Relaxed structures from a DFT study of a Si dangling bond (backed by three C) near the interface of nitrided SiO2 on the polar faces of 4H-SiC

They can include metastable forms and reference structures, such as a clean host or a free molecule. Learned potentials proposed many of the starting structures, and made any amorphous part.

A reaction's end (C83H3N13O62Si122, charge -1, net moment 1 μB), relaxed in HSE06:
283
Lattice="11.0972 0 0 -0.4268 11.089 0 -0.4669 -0.38 26.8402" pbc="T T T"
C 8.003 0.71 0.58
C 2.036 2.072 0.728
C 3.294 7.298 0.697
C 0.21 7.955 0.678
C 10.136 2.948 0.818
C 6.344 6.53 0.756
N 5.014 1.394 0.944
C 1.221 5.072 0.88
N 8.379 8.801 0.902
N 5.412 9.582 0.885
N 10.552 10.984 0.915
N 7.102 3.623 0.986
N 4.2 4.3 0.989
N 9.254 5.838 1.019
N 2.457 10.265 0.957
Si 9.74 1.146 1.337
Si 5.032 7.869 1.297
Si 1.998 8.564 1.336
Si 10.052 9.301 1.307
Si 7.11 10.021 1.281
Si 1.584 0.338 1.379
Si 6.689 1.919 1.373
Si 3.767 2.605 1.381
Si 0.772 3.346 1.441
Si 8.782 4.152 1.448
Si 2.952 5.531 1.444
Si 8.052 7.091 1.416
Si 4.146 10.775 1.383
Si 5.848 4.793 1.452
Si -0.155 6.264 1.478
C 9.691 1.154 3.228
C 4.998 7.793 3.204
C 1.997 8.516 3.229
C 10.132 9.257 3.213
C 7.134 10.049 3.197
C 1.583 0.399 3.259
C 6.716 1.879 3.254
C 3.718 2.614 3.268
C 0.751 3.354 3.301
C 8.836 4.109 3.308
C 5.861 4.85 3.31
C 2.888 5.585 3.304
C -0.115 6.309 3.324
C 7.983 7.077 3.284
C 4.147 10.755 3.26
Si 6.282 0.163 3.889
Si 3.291 0.893 3.901
Si 0.306 1.627 3.897
Si 8.412 2.375 3.901
Si 5.431 3.113 3.909
Si 2.458 3.851 3.923
Si 10.552 4.583 3.932
Si 7.561 5.351 3.932
Si 4.588 6.086 3.915
Si 1.595 6.809 3.915
Si 9.693 7.559 3.912
Si 6.703 8.319 3.869
Si 3.714 9.027 3.87
Si 0.727 9.759 3.879
Si 8.845 10.507 3.854
C 8.844 10.508 5.748
C 6.28 0.169 5.78
C 3.292 0.905 5.784
C 0.305 1.636 5.778
C 8.415 2.379 5.785
C 5.434 3.123 5.79
C 2.45 3.863 5.798
C 10.551 4.596 5.804
C 7.559 5.353 5.804
C 4.584 6.092 5.794
C 1.591 6.819 5.797
C 9.69 7.565 5.791
C 6.699 8.311 5.767
C 3.714 9.033 5.769
C 0.731 9.764 5.769
Si 1.584 0.4 6.399
Si 9.694 1.139 6.394
Si 6.709 1.892 6.42
Si 3.729 2.632 6.414
Si 0.739 3.364 6.413
Si 8.833 4.113 6.411
Si 5.854 4.854 6.428
Si 2.879 5.592 6.418
Si -0.125 6.333 6.412
Si 7.98 7.079 6.422
Si 4.999 7.814 6.42
Si 2.011 8.543 6.421
Si 10.121 9.287 6.411
Si 7.137 10.03 6.4
Si 4.142 10.763 6.407
C 1.586 0.402 8.272
C 9.694 1.14 8.262
C 6.707 1.904 8.3
C 3.733 2.644 8.285
C 0.737 3.372 8.286
C 8.823 4.124 8.275
C 5.847 4.858 8.308
C 2.881 5.597 8.287
C -0.132 6.344 8.278
C 7.981 7.079 8.304
C 4.997 7.818 8.302
C 2.007 8.548 8.308
C 10.121 9.295 8.295
C 7.139 10.036 8.276
C 4.138 10.773 8.288
Si -0.116 -0.07 8.93
Si 7.989 0.671 8.927
Si 4.998 1.41 8.933
Si 2.037 2.115 8.887
Si 10.09 2.875 8.862
Si 7.127 3.635 8.948
Si 1.166 5.134 8.888
Si 9.268 5.84 8.933
Si 3.288 7.316 8.95
Si 0.293 8.057 8.945
Si 8.412 8.808 8.935
Si 5.43 9.552 8.915
Si 2.433 10.273 8.944
Si 4.146 4.366 8.955
Si 6.274 6.581 8.952
C 2.047 2.108 10.744
C 10.079 2.878 10.702
C 1.167 5.149 10.742
C -0.11 -0.058 10.827
C 7.992 0.685 10.806
C 4.991 1.425 10.819
C 7.125 3.651 10.844
C 9.269 5.839 10.818
C 6.268 6.584 10.839
C 3.281 7.311 10.839
C 0.28 8.056 10.843
C 8.414 8.819 10.815
C 5.427 9.57 10.777
C 2.425 10.273 10.846
C 4.142 4.37 10.862
Si 0.727 3.376 11.132
Si 9.705 1.186 11.425
Si 6.702 1.915 11.437
Si 8.859 4.109 11.44
Si 5.003 7.853 11.432
Si 4.147 10.783 11.432
Si 1.588 0.432 11.493
Si 3.704 2.647 11.474
Si 5.84 4.873 11.527
Si 2.849 5.585 11.491
Si -0.127 6.315 11.477
Si 7.98 7.094 11.454
Si 1.99 8.534 11.467
Si 10.113 9.315 11.464
Si 7.126 10.043 11.452
C 0.709 3.354 12.851
C 5.048 8.117 13.219
C 9.732 1.212 13.319
C 6.69 1.907 13.305
C 7.994 7.091 13.284
C 1.971 8.531 13.346
C 7.151 10.085 13.3
C 4.126 10.831 13.31
C 3.675 2.665 13.395
C 8.883 4.086 13.354
C 2.772 5.499 13.412
C -0.131 6.29 13.422
C 10.112 9.343 13.365
C 1.583 0.455 13.475
C 5.87 4.829 13.473
Si 6.282 0.172 13.907
Si 0.34 1.871 13.872
Si 8.407 2.385 13.921
Si 2.168 3.758 13.874
Si -0.393 4.419 13.877
Si 7.646 5.393 13.936
H 4.736 7.241 13.93
Si 9.655 7.609 13.929
Si 3.683 9.122 13.865
Si 8.808 10.593 13.913
Si 3.321 0.943 13.99
Si 5.439 3.098 14.034
Si 0.711 9.774 14.043
Si 1.563 6.774 14.054
Si 6.71 8.358 14.183
Si 4.401 5.689 14.316
C 0.708 3.327 15.164
O 7.986 5.454 15.541
O 3.491 8.987 15.492
O 3.632 0.939 15.617
O 8.379 2.176 15.558
O 8.612 10.757 15.561
N 6.322 0.343 15.66
N 9.536 7.794 15.654
N 5.44 2.974 15.817
N 1.634 6.838 15.829
N 0.745 9.465 15.794
O 4.145 5.221 15.868
Si 7.935 0.721 16.161
Si 2.149 8.476 16.237
Si 5.069 1.343 16.291
H 0.691 3.3 16.251
Si 8.996 6.353 16.412
O 10.37 5.475 16.687
Si -0.599 8.792 16.67
Si 5.007 4.287 16.854
Si 0.623 6.286 17.14
O 6.121 5.165 17.649
O 8.232 6.772 17.748
O 0.056 7.707 17.707
O 7.916 0.812 17.751
O 2.604 8.457 17.773
O 9.793 9.688 17.823
O 4.883 1.306 17.913
O 4.044 3.751 18.048
Si 6.881 6.315 18.486
O 1.167 5.65 18.563
O 5.953 7.618 18.729
Si 4.03 2.351 18.828
O 0.224 0.639 18.9
O 2.498 1.894 18.998
Si 7.612 0.314 19.241
Si 9.989 10.42 19.235
Si 2.452 8.819 19.319
O 6.005 10.291 19.31
O 2.015 10.367 19.402
Si 1.675 0.682 19.613
Si 5.511 8.796 19.739
O 8.533 10.729 19.781
O 7.447 5.737 19.888
Si 0.685 6.338 19.985
O 3.921 8.74 19.969
O 7.433 1.658 20.122
O 10.148 6.152 20.093
O 1.425 7.797 20.056
O 4.638 2.477 20.302
O -0.404 9.77 20.59
Si 8.809 5.449 20.707
O 8.937 3.822 20.819
O 1.395 0.815 21.216
O 6.155 8.446 21.174
Si 7.937 2.641 21.309
O 1.192 5.64 21.369
Si 5.176 2.484 21.804
O 6.566 3.313 21.877
Si 0.187 10.622 21.859
O 8.572 6.036 22.188
O 7.59 10.383 22.18
O 5.543 0.984 22.284
O 8.67 1.791 22.482
Si 6.607 9.163 22.525
O 10.51 -0.019 22.816
O 4.041 3.033 22.793
O 1.248 9.871 22.831
Si 8.957 0.289 23.017
Si 1.311 5.745 22.97
O 2.345 6.889 23.445
O 7.388 8.095 23.398
O 5.367 9.74 23.382
O 1.884 4.335 23.478
Si 7.753 6.542 23.461
Si 5.311 0.159 23.645
O 6.41 5.664 23.677
O -0.065 6.066 23.745
O 3.738 0.155 23.904
Si 3.212 3.628 24.03
Si 2.027 10.323 24.182
O 8.597 -0.005 24.584
O 4.584 7.289 24.663
O 4.211 4.659 24.773
Si 5.302 5.844 24.828
O 8.662 6.489 24.775
Si 2.99 7.49 24.788
O 6.123 0.823 24.894
O 2.543 9.014 24.949
O 1.517 0.125 25.142
O 2.645 2.527 25.07
Si 10.147 6.026 25.099
O -0.048 2.146 25.228
O 8.284 2.346 25.366
O 9.997 4.453 25.488
Si 7.613 0.85 25.559
Si 1.43 1.646 25.695
Si 9.744 2.898 25.843
O 2.56 6.684 26.136
O -0.295 7.138 26.124
O 6.111 5.88 26.216
H 0.8 4.696 26.632
